Calculations on Mo2RuAl4B2 [Pmmn] with DFT (r2SCAN) yield a shear modulus of 146 GPa and a Young's modulus of 355 GPa.